DFT results

Q: What does rev-vdW-DF2 give for Ta(HN(CH3)2)(N(CH3)2)2N adsorbed on N-terminated ε-TaN(10-11) (remark: this method missed its lab check)?
A: The ΔE_form (ref. Ta(s), CH4(g), NH3(g), H2(g)) is 0.37 eV.